the (010) Y5HfN6 surface (C2/m) (15.2 Å thick layer) was studied in optB88-vdW, where its electron work function equals 2.51 eV.
Within r²SCAN, a (101) slab of silver(II) fluoride (AgF2) (I4/mcm) (8.6 Å thick layer) is found to have an electron work function of 6.93 eV.
Within optPBE-vdW, the (10-10) C14 MgIr2 surface (8.9 Å thick layer) is found to have an electron work function of 4.33 eV.
Within BEEF-vdW, the (11-20) ScPtNiGa surface (P-6m2) (6.2 Å thick layer) is found to have an electron work function of 4.33 eV.
Within HSE, the (110) HfPd5In4 surface (P4/mmm) (9.4 Å thick layer) is found to have an electron work function of 4.39 eV.
the (010) V7Ru5 surface (Cmmm) (12.6 Å thick layer) was studied in LDA, where its electron work function equals 4.93 eV.
A (110) thin film of WIr (slab thickness of about 8 Å) was studied in GGA-PBEsol, where its electron work function equals 4.63 eV.
Within MS-B86bl, the (110) surface of CoNi2Te2 (Ibam) (10.3 Å film) is found to have an electron work function of 4.26 eV.
the (110) HfZr3N4 surface (P4/mmm) (9.1 Å thick layer) was studied in HSE, where its electron work function equals 1.88 eV.
Within r²SCAN+SOC, the (100) BaRuIrAs2 surface (I-4m2) (8.2 Å thick layer) is found to have an electron work function of 3.87 eV.
the (11-20) CaAu2AgAl2 surface (P-3m1) (6.6 Å thick layer) was studied in rMS-RPBEl, where its electron work function equals 4.06 eV.
the (001) Rh4InSe8 surface (F-43m) (10.5 Å thick layer) was studied in HSE, where its electron work function equals 5.70 eV.
Within r²SCAN+SOC, the (001) surface of Zr2Sn (Pnma) (4.6 Å film) is found to have an electron work function of 4.23 eV.
the (11-20) MgScAu2Si2 surface (P-6m2) (4.2 Å thick layer) was studied in GGA-PBEsol, where its electron work function equals 4.37 eV.
The (001) surface of PdAu6In2 (C2/m) (8.0 Å film) was studied in HSE, where its electron work function equals 4.92 eV.
The (110) surface of Nb4N5 (I4/m) (9.7 Å film) was studied in HSE (remark: doubtful), where its electron work function equals 3.41 eV.
Within BEEF-vdW, the (110) La3Pt2Cu4 surface (C2/m) (7.9 Å thick layer) is found to have an electron work function of 3.50 eV.
Within HSE, the (100) surface of Ir3CuZn4 (I4/mmm) (10.5 Å film) is found to have an electron work function of 4.91 eV.
Within HSE, the (110) Nb2MoCo surface (Fm-3m) (4.4 Å thick layer) (remark: doubtful) is found to have an electron work function of 4.33 eV.
the (100) Ba5RhAu2 surface (Pbam) (9.0 Å thick layer) was studied in HISS, where its electron work function equals 2.39 eV.
Within GAM, the (100) Nb5In2 surface (C2/m) (5.0 Å thick layer) is found to have an electron work function of 3.60 eV.
Within GGA-PBEsol, the (311) gamma′-TiCo3 surface (5.3 Å thick layer) is found to have an electron work function of 4.26 eV.
A (010) thin film of TaRu (t ≈ 10 Å, outermost Ru atoms replaced with Cu) was studied in HSE12s, where its electron work function equals 4.62 eV.
Within HSE, the (100) Nb4VGa3 surface (I4/mcm) (10.1 Å thick layer) is found to have an electron work function of 4.16 eV.